formula & space group & method & remark & energy of mixing from BaCaZn and BaCaCd in the Cmcm structure [meV/atom] \\
\hline
Ba$_{4}$Ca$_{4}$ZnCd$_{3}$ & Cm & r2SCAN & - & 3.845 \\
Ba$_{2}$Ca$_{2}$ZnCd & Pm & vdW-DF-C09 & doubtful: it includes the strain energy of another functional's geometry & 7.003 \\